Compound	Symmetry	System	Method	Remark	Result
ordered Mg0.5Hg0.5Se	R3m, No. 160	+0.8% biaxial strain in the (0001) plane	DFT (PBE)	without LO-TO splitting	highest zone-center phonon frequency 256 cm-1
BiNiPbO5	C2/m, No. 12	-	r2SCAN meta-GGA	-	largest spin moment on one atom 1.680 μB
TiWIr2	P4/mmm, No. 123	-	DFT (PBEsol)	-	volume 14.7 Å³/atom
AsTe	Fm-3m, No. 225	-	DFT (PBEsol)	-	lattice constant a 5.850 Å; density 6.718 g/cm³; mean distance to the nearest neighbour 2.925 Å; shortest distance from Te to its first shell of neighbours 2.925 Å; longest distance from Te to its first shell of neighbours 2.925 Å
Rb2Fe3ZnF12	C2/m	-	PBE+U	-	net magnetic moment 0.22 μB/atom
Hg4SSeTe2	P3m1	+2.4% uniaxial strain along [0001]	Stillinger-Weber (force field)	-	energy relative to the unstrained cell 2.857 meV/atom; uniaxial stress, positive in tension 1.288 GPa
SnMgO2	P4mm, No. 99	at 4 GPa	PBE+D3(BJ)	-	volume 15.0 Å³/atom
GePb3	P-4m2, No. 115	at 3 GPa	PBE+D3(BJ)	-	calculated band gap 0.00 eV
Zn5HgTe6	P3m1	-	Stillinger-Weber (force field)	without LO-TO splitting	highest zone-center phonon frequency 276 cm-1
ordered Ge0.625Si0.375	R3m, No. 160	+1.5% biaxial strain in the (0001) plane	Tersoff (force field)	-	energy relative to the unstrained cell 5.803 meV/atom; mean in-plane stress, positive in tension 2.804 GPa
TaSiC2	R3m, No. 160	-	DFT (PBEsol)	-	volume 12.2 Å³/atom
ZnS	P3m1, No. 156	-1.2% biaxial strain in the (0001) plane	DFT (PBE)	-	energy relative to the unstrained cell 2.994 meV/atom; mean in-plane stress, positive in tension -1.805 GPa